Computed values

| Formula | Case | Method | Remark | Initial-state O 1s binding-energy shift (relative to its element's mean in the defect-free film) [eV] | Initial-state O 1s binding-energy shift (relative to the same atom without the defect) [eV] |
|---|---|---|---|---|---|
| a-InGaZnO$_{4}$ | O atom (bonded to 1 Ga and 3 Zn; 2.73 Å from the defect) at an O vacancy (charge 0; the missing O was bonded to 1 In, 1 Ga and 1 Zn; nearest metals In at 1.4 Å, Ga at 1.6 Å, Zn at 2.3 Å, Zn at 2.8 Å and Zn at 3.0 Å) | r²SCAN | not checked against measurements; a learned potential made the glass; with the core hole its sign may differ | 0.27 | 0.10 |